First-principles data

At the r²SCAN level, TaN (space group Fm-3m) (tensile axis ∥ [111], all other σij = 0) (remark: in r2SCAN the structure is unstable, or nearly so, even before it's strained) shows a strain perpendicular to both the pulling direction and [1-10] at 60% axial extension of -8.9 %.
At the r²SCAN level, NiAl (space group Pm-3m) (compressive loading in the [100] direction, uniaxial stress state) (remark: past the first instability in r2SCAN) shows a transverse strain ε_[010] under an applied compressive strain of 12% of 4.7 %, a transverse strain ε_[010] under an applied compressive strain of 14% of 5.4 %, a transverse strain ε_[010] under an applied compressive strain of 16% of 6.0 %, a transverse strain ε_[010] under an applied compressive strain of 18% of 6.7 %, a transverse strain ε_[010] under an applied compressive strain of 20% of 7.3 % and a transverse strain ε_[010] under an applied compressive strain of 22% of 8.0 %.
According to r²SCAN, Rh (space group Fm-3m) (compressive loading in the [111] direction, uniaxial stress state) (remark: run without spin, though a magnetic state lies lower at the highest stress; past the first instability in r2SCAN) has a transverse strain ε_[1-10] under an applied compressive strain of 12% of 4.6 %, a transverse strain ε_[1-10] under an applied compressive strain of 14% of 6.1 %, a transverse strain ε_[1-10] under an applied compressive strain of 15% of 7.2 %, a transverse strain ε_[1-10] under an applied compressive strain of 15.5% of 7.7 %, a transverse strain ε_[1-10] under an applied compressive strain of 16% of 8.3 % and a transverse strain ε_[1-10] under an applied compressive strain of 16.5% of 8.9 %.
According to r²SCAN, GaN (space group P63mc) (wurtzite structure, in compression along [2-1-10], other stresses relaxed) has a lateral strain ε_lat normal to the plane containing the load axis and [0001] at 12% longitudinal compressive strain of 3.7 % and a lateral strain ε_lat normal to the plane containing the load axis and [0001] at 14% longitudinal compressive strain of 4.1 %.